crystal	space group	theory	result
ordered Ba2Al0.5Ga0.5Te4	Pm, monoclinic	GAM	density of states within about 0.4 eV of the Fermi level 0.111 states/eV per atom
ordered EuAg3Al0.5Ga1.5	P-6m2, hexagonal	HSE06 hybrid DFT	density of states within about 0.4 eV of the Fermi level 0.378 states/eV per atom; spin polarisation near the Fermi level 5.88 %; largest spin moment on one atom 7.044 μB
Al4Fe4GaZn3	Imm2, orthorhombic	r2SCAN meta-GGA	density of states within about 0.4 eV of the Fermi level 0.771 states/eV per atom
AlAs2BaO8	P-3m1, trigonal	HSE06 hybrid DFT	density of states within about 0.4 eV of the Fermi level 0.479 states/eV per atom; elastic constant C11 151.7 GPa; elastic constant C12 103.5 GPa; elastic constant C13 33.87 GPa; elastic constant C33 75.01 GPa; elastic constant C44 -111.2 GPa